DFT results

Calculations on a Cl–B defect pair (ClC–BC) in 4H-SiC (P6₃mc) (4H polytype, charge state 0, first C site: 4 Si neighbours at 1.88–1.90 Å, second C site: 4 Si neighbours at 1.89 Å) with r2SCAN meta-GGA (remark: such values missed their lab check) yield an initial-state C 1s binding-energy shift from the perfect crystal (one atom 3.5 Å from the defect's centre) of 0.47 eV, an initial-state C 1s binding-energy shift from the perfect crystal (one atom 3.9 Å from the defect's centre) of 0.46 eV, an initial-state C 1s binding-energy shift from the perfect crystal (mean over 2 atoms 4.1 Å from the defect's centre, the lower in value of 2 sorts there) of -0.11 eV, an initial-state C 1s binding-energy shift from the perfect crystal (one atom 4.1 Å from the defect's centre, the higher in value of 2 sorts there) of 0.47 eV, an initial-state C 1s binding-energy shift from the perfect crystal (one atom 4.5 Å from the defect's centre, the lower in value of 2 sorts there) of 0.03 eV and an initial-state C 1s binding-energy shift from the perfect crystal (one atom 4.5 Å from the defect's centre, the higher in value of 2 sorts there) of 0.42 eV.